{"formula": "LaFeAl11", "sg": "P-1", "case": "neutral point defect V_Al (next to 8 Al and 1 Fe), 26-atom supercell", "xc": "r2SCAN", "density of states N(E) averaged over approximately EF ± 0.4 eV [states/eV per atom]": 0.434}
{"formula": "ScHfGa6", "sg": "P4/mmm", "case": "neutral point defect V_Ga (next to 8 Ga and 4 Sc), 32-atom supercell", "xc": "HSE06", "density of states N(E) averaged over approximately EF ± 0.4 eV [states/eV per atom]": 0.283}
{"formula": "Ta4Mo2Zn3Ga", "sg": "Amm2", "xc": "PBEsol", "density of states N(E) averaged over approximately EF ± 0.4 eV [states/eV per atom]": 0.459}
{"formula": "TiCoAl4", "sg": "Amm2", "case": "neutral point defect V_Co, 36-atom supercell", "xc": "r2SCAN+rVV10", "density of states N(E) averaged over approximately EF ± 0.4 eV [states/eV per atom]": 0.527}
{"formula": "Y2PdAg", "sg": "Fm-3m", "case": "point defect Pb_Ag, Pb doping level: 25%", "xc": "AM05", "density of states N(E) averaged over approximately EF ± 0.4 eV [states/eV per atom]": 0.754}
{"formula": "Ta17VN9", "sg": "Cm", "xc": "r2SCAN+SOC", "density of states N(E) averaged over approximately EF ± 0.4 eV [states/eV per atom]": 0.370}
{"formula": "Au3SnSb2", "sg": "I4/mmm", "xc": "r2SCAN", "density of states N(E) averaged over approximately EF ± 0.4 eV [states/eV per atom]": 0.411}
{"formula": "Ir3S8", "sg": "R-3", "case": "P substituting for S (4-fold site), 1 in 24", "xc": "r2SCAN", "density of states N(E) averaged over approximately EF ± 0.4 eV [states/eV per atom]": 0.085}
{"formula": "CoPt3Ni2Al5Cd", "sg": "C2/m", "case": "small pair separation", "xc": "HSE06", "remark": "not the ground state", "density of states N(E) averaged over approximately EF ± 0.4 eV [states/eV per atom]": 0.216, "spin polarization around the Fermi energy [%]": 7.78, "total spin moment per cell [Bohr magnetons]": 3.973, "maximum spin magnetic moment on a single atom [Bohr magnetons]": 1.776}
{"formula": "Ti2Sn", "sg": "P63/mmc", "case": "point defect Pd_Sn, Pd doping level: 25%", "xc": "r2SCAN", "density of states N(E) averaged over approximately EF ± 0.4 eV [states/eV per atom]": 1.119}
{"formula": "Zr2CuAl5", "sg": "Pbam", "case": "point defect Hf_Zr, sublattice concentration 1/8", "xc": "LDA", "density of states N(E) averaged over approximately EF ± 0.4 eV [states/eV per atom]": 0.274}
{"formula": "Mg2Rh", "sg": "P-62m", "case": "point defect Ag_Mg (12-fold site), sublattice concentration 1/18", "xc": "HSE06", "density of states N(E) averaged over approximately EF ± 0.4 eV [states/eV per atom]": 0.268}
{"formula": "PtPd3Ge2Si2", "sg": "P4mm", "xc": "r2SCAN", "density of states N(E) averaged over approximately EF ± 0.4 eV [states/eV per atom]": 0.259}
{"formula": "Ti5Si3O", "sg": "P63/mcm", "case": "point defect Zr_Ti (8-fold site), Zr doping level: 10%", "xc": "r2SCAN+D3(BJ)-ATM", "density of states N(E) averaged over approximately EF ± 0.4 eV [states/eV per atom]": 0.510}
{"formula": "W5Mo3", "sg": "R32", "xc": "HISS", "density of states N(E) averaged over approximately EF ± 0.4 eV [states/eV per atom]": 0.279}
{"formula": "LaFe5Al7", "sg": "C2", "xc": "MVS", "density of states N(E) averaged over approximately EF ± 0.4 eV [states/eV per atom]": 0.477, "spin polarization around the Fermi energy [%]": -40.12, "maximum spin magnetic moment on a single atom [Bohr magnetons]": 2.744}
{"formula": "CaCuO2", "sg": "P4/mmm", "case": "point defect Sn_Cu, Sn doping level: 25%", "xc": "HSE06", "density of states N(E) averaged over approximately EF ± 0.4 eV [states/eV per atom]": 0.178}
{"formula": "PdAu4Ag4", "sg": "I4/mmm", "xc": "r2SCAN", "density of states N(E) averaged over approximately EF ± 0.4 eV [states/eV per atom]": 0.229}
{"formula": "HfFe5B2", "sg": "Immm", "case": "neutral point defect V_Fe (10-fold site), 24-atom supercell", "xc": "OFR2", "density of states N(E) averaged over approximately EF ± 0.4 eV [states/eV per atom]": 0.590, "spin polarization around the Fermi energy [%]": -8.55, "total spin moment per cell [Bohr magnetons]": 26.36, "maximum spin magnetic moment on a single atom [Bohr magnetons]": 2.087}
{"formula": "Ag3F8", "sg": "P21/c", "case": "point defect Hg_Ag (site 1 of 2), Hg doping level: 16.7%", "xc": "PBEsol", "density of states N(E) averaged over approximately EF ± 0.4 eV [states/eV per atom]": 0.295}
{"formula": "SrTiPt2Al", "sg": "I-4m2", "xc": "HSE06", "density of states N(E) averaged over approximately EF ± 0.4 eV [states/eV per atom]": 0.703}
{"formula": "TaNb2WS8", "sg": "Pmm2", "case": "point defect O_S (next to 1 Nb and 2 Ta), sublattice concentration 1/16", "xc": "HISS+SOC", "density of states N(E) averaged over approximately EF ± 0.4 eV [states/eV per atom]": 0.244}
{"formula": "MgGa12", "sg": "Im-3", "case": "neutral point defect B_i, 52-atom supercell", "xc": "AM05", "density of states N(E) averaged over approximately EF ± 0.4 eV [states/eV per atom]": 0.389}
{"formula": "ScHf2Co4Si4", "sg": "C2/m", "case": "point defect Nb_Hf, sublattice concentration 1/6", "xc": "HSE06", "density of states N(E) averaged over approximately EF ± 0.4 eV [states/eV per atom]": 0.386}